{"formula": "erbium rhenium boride Er2ReB6", "sg": "Pbam", "xc": "r²SCAN", "cell volume per atom [A^3/atom]": 11}
{"formula": "calcium iridium silicide CaIr2Si2", "sg": "I4/mmm", "xc": "r²SCAN", "density of electronic states at εF [per eV per atom]": 0.25}
{"formula": "SrWON2", "sg": "Pca2_1", "xc": "r²SCAN", "electric field gradient Vzz at O [×10²¹ V/m²]": 5.88, "asymmetry parameter η of the O EFG tensor": 0.28, "size of the O NMR quadrupolar coupling CQ [MHz]": 3.64, "highest O NQR frequency [MHz]": 1.07}
{"formula": "Ca3V2Si3O12", "sg": "P-1", "xc": "HSE", "theoretical band-gap energy [eV]": 3.0}
{"formula": "gallium tantalum oxide GaTaO4", "sg": "C2/m", "xc": "r²SCAN", "ΔHf [eV/atom]": -2.7}
{"formula": "LaTi2Ni2 intermetallic", "sg": "I4/mmm", "xc": "r²SCAN", "ΔHf [eV/atom]": -0.2}
{"formula": "Y5PdGa2 intermetallic", "sg": "Pbam", "xc": "r²SCAN", "hyperbolic bandwidth [eV]": 0.00, "avg. Im ε_inter for λ from 800 to 2500 nm": 35}
{"formula": "sodium nickel scandium oxide Na3NiSc2O6", "sg": "C2/m", "xc": "r2SCAN+U", "splitting between the top valence band and the next same-spin band [eV]": 0.51}